Task: estimate the GGA-PBEsol result for CuCo2BiO4 in C2/m (at 15 GPa).
Answer: volume 10 Å³ per atom

Task: estimate the GGA-PBEsol result for orthorhombic Ru$_3$Pd$_2$Ge$_2$Si$_3$ in Cmmm (at 1.5 GPa).
Answer: calculated band gap 0.0 eV